DFT results

When NH₃(ads) → NH₂(ads) + H(ads) on Mo(110) at a Br precoverage of 3.6 nm⁻² (1.12 nm² cell) is calculated with rev-vdW-DF2 (remark: this method missed its lab check on clean surfaces' barriers; any barrier to entering the layer is left out), the transition-state level on the energy profile, with the gas-phase reactant as zero is -0.37 eV.
We ran optB88-vdW//rev-vdW-DF2 on Rh(CH₂CHCH₂)₃* dissociation into Rh(CH₂CHCH₂)₂* and CH₂CHCH₂* on Rh(111) with 3.8 preadsorbed NH per nm² (1.57 nm² cell) (remark: the same calculation in rev-vdW-DF2 missed its lab check on clean surfaces' barriers; any barrier to entering the layer is left out; only an estimate, as no saddle converged) and found that its transition-state level on the energy profile, with the gas-phase reactant as zero is -0.60 eV.